{"compound": "fluorinated monoclinic HfO2(-111), with 18.3 F per nm²", "system": "surface Hf atom (bonded to 4 F and 4 O; 2.3 Å below the adsorbate-free surface's top heavy atom) beside intact adsorbed H2O2, coverage 0.76 per nm²", "method": "r²SCAN ΔSCF on r²SCAN+rVV10 geometries", "remark": "its lab check passed, but had no case like this; the surface is metastable, as it has a lower form; its calibration, in a metal, may not carry over; a bond of the surface opens; less sure for a transition metal in a compound", "Hf 4f7/2 core ionization energy (relative to the vacuum level of the surface with no adsorbate, calibrated using one experimental peak) [eV]": 24.91}